First-principles data

the aqueous cleavage of the Si-O bond of Si(CH3)(OH)2-OH (a cluster model of a low-k organosilicate) by water (helped by H3PO4), 3 further explicit waters, etchant at 1 mol/L, associative path / LC-ωPBE-D3(BJ)/SMD//B3LYP-D4 (remark: this method missed its lab check) / Gibbs energy change ΔG for forming the prereaction complex from the separated reactants at 25 °C 19.6 kJ mol⁻¹ / G_rel of the intermediate (adduct, 25 °C, separated reactants as reference) 80.7 kJ mol⁻¹ / relative Gibbs energy of TS2 at 25 °C (Si-O cleavage and 2 H transfers, separated reactants set to zero) 81.3 kJ mol⁻¹ / product-complex free energy at 25 °C, referenced to the free reactants 21.1 kJ mol⁻¹
aqueous oxidation of the Si-Ge bond of Si(OH)-Ge at a corner of a ten-atom cage cut from silicon and capped with H, as on a (111) face, with Si elsewhere (a cluster model of SiGe) by H2O2, multistep oxidation in 1 M etchant with 3 extra explicit solvent waters / ωB97M-V/SMD//B3LYP-D4 (remark: this method missed its lab check) / Gibbs energy change ΔG for forming the prereaction complex from the separated reactants at 25 °C 19.9 kJ mol⁻¹ / relative free energy ΔG of the adduct IM1 at 25 °C (separated reactants taken as zero) 76.1 kJ mol⁻¹ / free energy of the hydrogen-transfer transition state TS2 with respect to the isolated reactants at 25 °C 79.3 kJ mol⁻¹ / ΔG of the second intermediate vs. separated reactants (adduct, 25 °C) 69.7 kJ mol⁻¹ / Gibbs energy of the third transition state relative to the separated reactants (Ge-O forms, Si-Ge breaks, O-O breaks and 3 H transfers, 25 °C) 92.4 kJ/mol / product-complex free energy at 25 °C, referenced to the free reactants -414.7 kJ mol⁻¹
B–O bond cleavage in B(OH)F-OSi(OH)3 (a borosilicate glass cluster model) by H3PO4 in aqueous solution, explicit solvation by 3 further H2O, 1 mol dm⁻³ etchant, by an associative mechanism / ωB97M-V/C-PCM//B3LYP-D4 (remark: this method missed its lab check) / Gibbs energy change ΔG for forming the prereaction complex from the separated reactants at 25 °C 7.4 kJ mol⁻¹ / ΔG of the second intermediate vs. separated reactants (adduct, 25 °C) 22.3 kJ mol⁻¹
the aqueous oxidation of the Ge-Si bond of Ge(SiH3)(OH)F-SiH3 (a cluster model of SiGe) by HO2⁻, 3 further explicit waters, etchant at 1 mol/L, multistep oxidation / ωB97M-V/C-PCM//B3LYP-D4 (remark: this method missed its lab check) / Gibbs energy change ΔG for forming the prereaction complex from the separated reactants at 25 °C -8.4 kJ mol⁻¹ / free energy ΔG of the first reaction intermediate (scissile bond intact) relative to the separate reactants at 25 °C -27.9 kJ mol⁻¹ / relative Gibbs free energy of intermediate 2 at 25 °C (bond broken and not replaced, separated reactants = 0) -47.4 kJ mol⁻¹ / Gibbs energy of the third transition state relative to the separated reactants (Ge-O forms, O-O breaks and H transfer, 25 °C) -4.7 kJ/mol / product-complex free energy at 25 °C, referenced to the free reactants -496.7 kJ mol⁻¹
aqueous cleavage of the Si-O bond of Si(OH)-O at a corner of the cube Si8O12, whose other corners bear H (a cluster model of SiO2) by HF with H3O⁺, associative route in 1 M pre-associated etchant with 3 extra explicit solvent waters / PBE0-D3(BJ)/SMD//B3LYP-D4 (remark: this method missed its lab check) / Gibbs energy change ΔG for forming the prereaction complex from the separated reactants at 25 °C 27.0 kJ mol⁻¹ / activation free energy ΔG‡ from the isolated reactants to TS1 at 25 °C (H transfer with formation of the Si-F bond) 78.2 kJ mol⁻¹ / G_rel of the intermediate (adduct, 25 °C, separated reactants as reference) 68.8 kJ mol⁻¹ / product-complex free energy at 25 °C, referenced to the free reactants 8.9 kJ mol⁻¹
B(NH2)2–NHB(NH2)2 cluster model of boron nitride with its B–N bond cleaved by H3PO4 in aqueous solution, explicit solvation by 3 further H2O, 1 mol dm⁻³ etchant, by an associative mechanism / PBE0-D3(BJ)/SMD//B3LYP-D4 (remark: this method missed its lab check) / Gibbs energy change ΔG for forming the prereaction complex from the separated reactants at 25 °C -9.7 kJ mol⁻¹ / activation free energy ΔG‡ from the isolated reactants to TS1 at 25 °C (H transfer with formation of the B-O bond) 18.1 kJ mol⁻¹ / relative free energy ΔG of the adduct IM1 at 25 °C (separated reactants taken as zero) -60.5 kJ mol⁻¹ / free energy of the hydrogen-transfer transition state TS2 with respect to the isolated reactants at 25 °C -49.5 kJ mol⁻¹ / ΔG of the second intermediate vs. separated reactants (adduct, 25 °C) -49.5 kJ mol⁻¹ / G_rel of the 3rd TS (H transfer, T = 25 °C, zero at separated reactants) -46.3 kJ mol⁻¹
aqueous cleavage of the Si-Si bond of Si(NH2)3-SiH3 (a cluster model of silicon-rich nitride) by water, associative mechanism, in pure water, 3 extra water molecules treated explicitly / ωB97M-V/SMD//B3LYP-D4 (remark: this method missed its lab check) / Gibbs energy change ΔG for forming the prereaction complex from the separated reactants at 25 °C 14.6 kJ mol⁻¹ / activation free energy ΔG‡ from the isolated reactants to TS1 at 25 °C (H transfer with formation of the Si-O bond) 73.0 kJ mol⁻¹ / relative free energy ΔG of the adduct IM1 at 25 °C (separated reactants taken as zero) -5.6 kJ mol⁻¹ / ΔG(separated reactants → TS2) for Si–Si bond cleavage at 25 °C 40.7 kJ mol⁻¹ / Gibbs free energy of the second intermediate (bond cleaved, new group on the central atom) relative to the separated reactants at 25 °C 17.6 kJ mol⁻¹ / G_rel of the 3rd TS (H transfer, T = 25 °C, zero at separated reactants) 27.1 kJ mol⁻¹
cleavage of the Ge–O bond by aqueous OH⁻ in the Ge(OH)3-OGe(OH)3 cluster model of GeO2, explicit solvation by 6 further H2O, 1 mol dm⁻³ etchant, by an associative mechanism / LC-ωPBE-D3(BJ)/SMD//B3LYP-D4 (remark: this method missed its lab check) / Gibbs energy change ΔG for forming the prereaction complex from the separated reactants at 25 °C -16.9 kJ mol⁻¹ / activation free energy ΔG‡ from the isolated reactants to TS1 at 25 °C (H transfer with formation of the Ge-O bond) -11.2 kJ mol⁻¹ / G_rel of the intermediate (adduct, 25 °C, separated reactants as reference) -21.7 kJ mol⁻¹ / G(TS2) − G(separated reactants) for the Ge–O bond-breaking step at 25 °C -2.4 kJ mol⁻¹ / product-complex free energy at 25 °C, referenced to the free reactants -18.7 kJ mol⁻¹
wet-etch step in which HCl in water breaks the In-O bond of the In2O3 cluster model In(OH)F(H2O)-OIn(OH)2(H2O), 3 extra explicit H2O, [preassociated etchant] = 1 M, via initial coordination of the entering group to the metal / ωB97M-V/SMD//B3LYP-D4 (remark: this method missed its lab check; includes the metal's uptake of water; the metal may hold too few waters; forms with a further bridge, which can be much lower, were left out) / Gibbs energy change ΔG for forming the prereaction complex from the separated reactants at 25 °C -111.1 kJ mol⁻¹ / first transition-state free energy referenced to the reactants at infinite separation (indium–chlorine bond formation, 25 °C) -87.2 kJ mol⁻¹ / Gibbs free energy of the intermediate (bond intact, new non-water ligand on the metal) relative to the separated reactants at 25 °C -133.1 kJ mol⁻¹ / G(TS2) − G(separated reactants) for the In–O bond-breaking step at 25 °C -93.3 kJ mol⁻¹ / product-complex free energy at 25 °C, referenced to the free reactants -103.1 kJ mol⁻¹
Ti–N bond breaking by acid (H3O⁺) hydrolysis at an oxidized titanium nitride surface in water (cluster model: TiF3-NH2), 3 additional explicit water molecules, 1 M etchant, hydrolysis / ωB97M-V/SMD//B3LYP-D4 (remark: this method missed its lab check; includes the metal's uptake of water; the metal may hold too few waters) / Gibbs energy change ΔG for forming the prereaction complex from the separated reactants at 25 °C -91.8 kJ mol⁻¹ / relative Gibbs free energy of the Ti–N cleavage TS at 25 °C (separated reactants = 0) -31.3 kJ mol⁻¹ / product-complex free energy at 25 °C, referenced to the free reactants -123.8 kJ mol⁻¹
the aqueous cleavage of the In-N bond of In(NH2)2(NH3)-NHIn(NH2)2(NH3) (a cluster model of InN) by HF, 3 further explicit waters, etchant at 1 mol/L, a path on which the metal first binds the new group / ωB97M-V/SMD//B3LYP-D4 (remark: this method missed its lab check; includes the metal's uptake of water; the metal may hold too few waters; forms with a further bridge, which can be much lower, were left out) / Gibbs energy change ΔG for forming the prereaction complex from the separated reactants at 25 °C -236.2 kJ mol⁻¹ / first transition-state free energy referenced to the reactants at infinite separation (indium–fluorine bond formation, 25 °C) -221.4 kJ mol⁻¹ / Gibbs free energy of the intermediate (bond intact, new non-water ligand on the metal) relative to the separated reactants at 25 °C -242.7 kJ mol⁻¹ / G(TS2) − G(separated reactants) for the In–N bond-breaking step at 25 °C -189.7 kJ mol⁻¹ / product-complex free energy at 25 °C, referenced to the free reactants -214.6 kJ mol⁻¹
Ti–N bond-breaking step in wet etching of surface-oxidized titanium nitride by aqueous H2O2 (TiF3-NH2 cluster, no O–O scission), plus 3 explicit H2O, etchant conc. 1 M, route beginning with attachment of the incoming group to the metal / ωB97M-V/SMD//B3LYP-D4 (remark: this method missed its lab check; includes the metal's uptake of water; the metal may hold too few waters) / Gibbs energy change ΔG for forming the prereaction complex from the separated reactants at 25 °C -101.9 kJ mol⁻¹ / ΔG of the first intermediate (bond unbroken, new non-aqua ligand on the metal) vs. separated reactants at 25 °C -90.4 kJ mol⁻¹ / ΔG‡ of TS2 (3 H transfers) measured from the separated reactants at 25 °C -67.6 kJ mol⁻¹ / ΔG of the second intermediate vs. separated reactants (bond intact, new ligand other than H2O on the metal, 25 °C) -114.0 kJ mol⁻¹ / Gibbs free energy of TS3 (Ti-N bond cleavage and H transfer) relative to the separated reactants at 25 °C -69.7 kJ mol⁻¹ / product-complex free energy at 25 °C, referenced to the free reactants -139.0 kJ mol⁻¹